DFT results

compound & symmetry & theory & electron band mass [m_e] \\
\hline
AgGaPoSe & I212121 & r2SCAN+rVV10 & 0.05 \\